Calculations on the reaction MoO2(acac)2* + O* → MoO2(CH3C(O)CC(CH3)O)(acac)* + OH* on Mo(110) precovered with 9.1 O per nm² (1.75 nm² cell, acac: acetylacetonate) with rev-vdW-DF2 (remark: this method missed its lab check on clean surfaces' barriers) yield an activation barrier from the separately adsorbed reactants of 1.57 eV.
Calculations on dissolved Cr in V2N [P-31m] (rich limits set by the pure elements or spontaneous vacancies, ignoring other compounds) with PBEsol on r2SCAN geometries (remark: not checked against measurements) yield an equilibrium activation energy of diffusion as an interstitial, from its most stable site (V-rich) of 4.75 eV and an equilibrium activation energy of diffusion as an interstitial, from its most stable site (N-rich) of 6.43 eV.